Calculated properties

PBEsol run on Sc3O (space group P6322, no. 182), neutral missing Sc atom, supercell size: 24 atoms finished: density of states within about 0.4 eV of the Fermi level = 1.240 states/eV per atom
HISS run on MgRu2Al3 (space group P4/mmm), (101) surface, 11.7 Å film finished: work function = 3.8 eV
r2SCAN+rVV10 run on ZnCuP2O7 (space group C2, no. 5) finished: largest spin moment on one atom = 0.740 μB
r²SCAN run on GaIrRuCr (space group F-43m, no. 216) (remark: not the ground state) finished: volume = 13 Å³ per atom
vdW-DF-cx run on PdGeSe4 (space group P2/m, no. 10), 2D sheet, 2-layer stack finished: ionization potential = 5.7 eV
PET-OMAD-S (machine-learned potential) run on Sn8La2Mg (space group P4/mmm, no. 123), neutral interstitial H atom, 33-atom cell, chemical potentials of the pure elements finished: defect formation energy = 0.3 eV
HSE12s run on Mo3N2(10-11) surface (space group R-3m, no. 166), 7.3 Å thick film (remark: doubtful: it includes the strain energy of another functional's geometry) finished: surface energy = 2.9 J/m²
r²SCAN run on GaInS2(1 0 0) surface (space group P21/m, no. 11), 12.7 Å thick film finished: surface energy = 0.1 J/m²
PET-OMat-S (machine-learned potential) run on MoW3 (space group I4/mmm, no. 139) finished: volume = 16 Å³ per atom
HSE12s run on B19 AuTi(1 0 0) surface, 18.4 Å thick film (remark: doubtful: the cells may be in different spin or electronic states, so their differences needn't come from the stated change) finished: density of states within about 0.2 eV of the Fermi level = 0.536 states/eV per atom, spin polarisation near the Fermi level = 4.18 %, largest spin moment on one atom = 1.663 μB
rev-vdW-DF2 run on ZnCd2S2Se (space group Cm, no. 8), neutral missing S atom (next to 4 Cd), 24-atom cell, chemical potentials of the pure elements (remark: doubtful: it includes the strain energy of another functional's geometry) finished: defect formation energy = 2.3 eV
HSEsol run on Ga3Rh2Sr2 (space group C2/m, no. 12), Ru incorporated on the Rh sublattice, 1 in every 8 substituted (remark: doubtful: the cells may differ in a second way, such as a distortion that only some of them made, so their differences needn't come from the stated change) finished: density of states within about 0.4 eV of the Fermi level = 0.313 states/eV per atom
MS-PBEl run on RuTi6Si11 (space group P1, no. 1), large pair separation finished: density of states within about 0.4 eV of the Fermi level = 0.467 states/eV per atom
HISS run on CrMg6S8 (space group Fm-3m, no. 225), neutral interstitial O atom, supercell size: 30 atoms finished: net spin moment of the cell = 4.001 μB, largest spin moment on one atom = 3.026 μB
TASK run on Na4Cd4P2BiSb (space group Pm) (remark: doubtful: so small a gap may close between the k-points) finished: onset of strong absorption (10 per μm) = 2.012 eV, reflectance at 589 nm = 32.35 %, refractive index at 589 nm = 3.533, extinction coefficient at 589 nm = 0.587, refractive index at 193 nm = 1.170, extinction coefficient at 193 nm = 2.128
r²SCAN run on IrCo2Ni (space group P-6m2), (11-20) surface, 6.5 Å film finished: mean distance to the nearest neighbour = 2.424 Å, distance between the film's outermost nuclei = 5.175 Å, shortest distance between two atoms = 2.346 Å